## beta-Si3N4, Zr incorporated on the Si sublattice, net spin 1 μB at charge -1 and 0 μB at charge -2
r²SCAN results
remark: such values missed their lab check
PL band width W(0 K) for hole capture by the -2 state: 0.72 eV

## Si-I, Mn on a lattice site, net spin 3 μB at charge 0 and 4 μB at charge -1
DD-r2SCAN results
remark: may be a broken-symmetry spin state; such values missed their lab check
spectral width of the emission at T = 0 K (e⁻ capture, initial q = 0): 0.10 eV
PL band width W(0 K) for hole capture by the -1 state: 0.10 eV

## baddeleyite-type HfO2, N incorporated on the O sublattice, on the O site with 3 Hf neighbours at a mean 2.08 Å, net spin 1 μB at charge +2 and 0 μB at charge +1, in a metastable form at charge +2
DD-r2SCAN results
remark: one charge is never the lowest (negative U); such values missed their lab check
spectral width of the emission at T = 0 K (e⁻ capture, initial q = +2): 0.59 eV

## 4H-SiC, Fe interstitial defect, net spin 0 μB at charge +2 and 1 μB at charge +1, in a metastable form at charge +1
r²SCAN results
remark: such values missed their lab check
spectral width of the emission at T = 0 K (e⁻ capture, initial q = +2): 0.37 eV
PL band width W(0 K) for hole capture by the +1 state: 0.39 eV

## HfZrO4 [Pc], Pt on Hf's site, net spin 0 μB at charge 0 and 1 μB at charge -1
HISS results
remark: such values missed their lab check
spectral width of the emission at T = 0 K (e⁻ capture, initial q = 0): 0.63 eV

## wurtzite GaN, W interstitial defect, net spin 0 μB at charge +4 and 1 μB at charge +3, in a metastable form at charge +4
HSE results
remark: such values missed their lab check
spectral width of the emission at T = 0 K (e⁻ capture, initial q = +4): 0.38 eV

## corundum (Al2O3), P incorporated on the Al sublattice, net spin 1 μB at charge -3 and 0 μB at charge -4
r²SCAN results
remark: one charge is never the lowest (negative U); an unsure charge correction; such values missed their lab check
PL band width W(0 K) for hole capture by the -4 state: 0.68 eV

## quartz (SiO2) [P3221, No. 154], As incorporated on the Si sublattice, net spin 1 μB at charge 0 and 0 μB at charge -1
HISS results
remark: one charge is never the lowest (negative U); such values missed their lab check
spectral width of the emission at T = 0 K (e⁻ capture, initial q = 0): 0.76 eV
PL band width W(0 K) for hole capture by the -1 state: 0.67 eV

## indium gallium zinc oxide InGaZnO4 [P2/m, No. 10], Au incorporated on the Ga sublattice, with its cations ordered, net spin 1 μB at charge +1 and 0 μB at charge 0
HSE results
remark: such values missed their lab check
spectral width of the emission at T = 0 K (e⁻ capture, initial q = +1): 0.45 eV

## zinc-blende SiGe, H interstitial defect, an ordered alloy, net spin 1 μB at charge 0 and 0 μB at charge -1
DD-r2SCAN results
remark: one charge is never the lowest (negative U); such values missed their lab check
spectral width of the emission at T = 0 K (e⁻ capture, initial q = 0): 0.11 eV

## beta-Ga2O3 [C2/m, No. 12], oxygen divacancy, on the O site with 3 Ga neighbours at a mean 1.87 Å and the O site with 3 Ga neighbours at a mean 1.87 Å, net spin 1 μB at charge +1 and 0 μB at charge 0, in a metastable form at charge +1
DD-r2SCAN results
remark: one charge is never the lowest (negative U); the host also self-traps holes; such values missed their lab check
PL band width W(0 K) for hole capture by the 0 state: 0.52 eV